compound	space group	case	method	calculated band gap Eg [eV]	lab value
rock salt calcium oxide	Fm-3m	at 3 GPa	HSE06@PBE	5.61	CaO (Fm-3m) at ambient pressure: band gap = 7.0 eV